Computed values

* K2C3O5N4 in P21/c, #14: r2SCAN shifted to the HSE06 gap calculated absorption threshold measured from the band-gap energy 0.00 eV, direct-transition absorption onset at α = 10 × 10⁴ cm⁻¹ 2.68 eV, direct optical absorption coefficient α at λ = 589 nm 0.00 per μm, theoretical maximum power conversion efficiency of a 0.5 μm thick solar cell from direct absorption 9.4 %
* CaNi2FeP3O12 in Imma, #74: r2SCAN+U shifted to the HSE06 gap long-wavelength refractive index 1.77, ion-clamped dielectric constant 3.12, refractive index n (λ = 589 nm) 1.80, long-wavelength birefringence 0.017, birefringence Δn at 589 nm 0.031, Abbe's number 26